amorphous indium gallium oxide with an atomic In:Ga ratio of 3:1, Ga atom (bonded to 4 O; 3.56 Å from the defect) at an O vacancy holding two H (charge 0; as two H on metals; the missing O was bonded to 2 In and 2 Ga; nearest metals Ga at 1.8 Å, In at 2.3 Å, Ga at 2.5 Å, In at 2.6 Å and Ga at 3.5 Å)
functional: LAK on r2SCAN geometries
remark: such values missed their lab check; a learned potential made the glass
C_Q (e²qQ/h) of ⁷¹Ga: 23.0 MHz

gaseous NbCl5(py), name: pentachloro(pyridine)niobium
functional: G0W0@ωB97X-D3(BJ)//ωB97X-D3(BJ)
remark: not checked against measurements
binding energy of occupied level 7 counted down from the HOMO, degenerate levels counted once: 11.5 eV
binding energy of occupied level 8 counted down from the HOMO, degenerate levels counted once: 12.3 eV
binding energy of occupied level 9 counted down from the HOMO, degenerate levels counted once: 12.4 eV
binding energy of occupied level 10 counted down from the HOMO, degenerate levels counted once: 12.9 eV
binding energy of occupied level 11 counted down from the HOMO, degenerate levels counted once: 13.2 eV
binding energy of occupied level 12 counted down from the HOMO, degenerate levels counted once: 13.7 eV